compound  symmetry  system  theory  remark  result
GaGdO3  Pm-3m  -  DFT-HSE06  doubtful: the result may have an error that comes from the set-up or the analysis  50th-percentile optical transition energy 12.24 eV
LaNa3Te3  R-3  -  DFT-r2SCAN  -  50th-percentile optical transition energy 4.924 eV
Cu2GeS4Zn  Pmn21  at 12 GPa  Hartree-Fock  -  50th-percentile optical transition energy 14.86 eV
AsHSr  R3m  +1.5% isotropic strain within the (0001) plane  HSE06+BSE  -  50th-percentile optical transition energy 3.864 eV
Au3C6LiNa2  R32  -  HSE06+BSE  -  50th-percentile optical transition energy 4.679 eV
In3Al2P3Sb2  Imm2  -  DFT-r2SCAN  -  50th-percentile optical transition energy 4.152 eV
Cd2LuO2P2Y  P2/m  using the YLuZn2P2O2 cell parameters  DFT-r2SCAN  -  50th-percentile optical transition energy 5.152 eV
Ca5B3O9F  Cm  +2.25% shear strain between [100] and [010]  DFT-r2SCAN  -  50th-percentile optical transition energy 11.09 eV; total energy per atom referenced to zero strain 1.062 meV/atom; shear component of the stress tensor 1.195 GPa
BiCl6MgRb  P312  -  DFT-r2SCAN  -  50th-percentile optical transition energy 9.091 eV
Al7N2P5  I-4m2  on the lattice of Ga7N2P5  DFT-r2SCAN  -  50th-percentile optical transition energy 5.612 eV
Bi2Ge2S5  P-3m1  +2.4% biaxial (0001) strain at constant perpendicular cell length  rev-vdW-DF2  -  50th-percentile optical transition energy 2.667 eV; total energy per atom referenced to zero strain 9.451 meV/atom; half-trace of the in-plane stress tensor (compression negative) 2.720 GPa
chalcopyrite CdGeP2  I-42d  +0.8% biaxial strain in the (110) plane  DFT (LDA)  -  50th-percentile optical transition energy 3.351 eV
CaCl6CsSb  P312  +1% biaxial (0001) strain at constant perpendicular cell length  DFT-PBEsol  -  50th-percentile optical transition energy 7.096 eV; total energy per atom referenced to zero strain 0.327 meV/atom; half-trace of the in-plane stress tensor (compression negative) 0.391 GPa
MgCdAgInS4  Cm  -  DFT-r2SCAN  -  50th-percentile optical transition energy 6.119 eV
HfPtS3Te  P3m1  +1.5% uniaxial strain along [0001]  rev-vdW-DF2  -  50th-percentile optical transition energy 2.624 eV; total energy per atom referenced to zero strain 0.332 meV/atom; stress along the uniaxial loading direction (positive for tension) 0.416 GPa
β-GaSe  P63/mmc  -0.5% uniaxial strain along [0001]  r²SCAN+D3(BJ)  -  50th-percentile optical transition energy 5.112 eV; total energy per atom referenced to zero strain 0.142 meV/atom; stress along the uniaxial loading direction (positive for tension) -0.232 GPa
wolframite InO4Ta  -  +2% isotropic strain within the (010) plane  mBEEF  -  50th-percentile optical transition energy 7.855 eV; total energy per atom referenced to zero strain 8.076 meV/atom; half-trace of the in-plane stress tensor (compression negative) 5.673 GPa
AgBaHfKS4  P-42c  -  MS1  -  50th-percentile optical transition energy 6.028 eV
GaO2SbSe  P4mm  +1.5% biaxial (001) strain at constant perpendicular cell length  DFT-r2SCAN  -  50th-percentile optical transition energy 4.695 eV
tetragonal NbO4Y  I41/a  -1% isotropic strain within the (001) plane  DFT-r2SCAN  -  50th-percentile optical transition energy 8.658 eV; total energy per atom referenced to zero strain 2.998 meV/atom; half-trace of the in-plane stress tensor (compression negative) -3.606 GPa
CsMgBiCl6  P312  at 3 GPa  N12  -  50th-percentile optical transition energy 8.739 eV
ordered Rb2Na0.5Li0.5BP2  Cm  using the K4NaLiB2P4 cell parameters  DFT-r2SCAN  -  50th-percentile optical transition energy 4.819 eV
CuGa2PSe2  I-4m2  on the lattice of CuGa2AsSe2  DFT-r2SCAN  -  50th-percentile optical transition energy 4.241 eV
BiC3LuN6  R3  -  LAK  -  50th-percentile optical transition energy 6.074 eV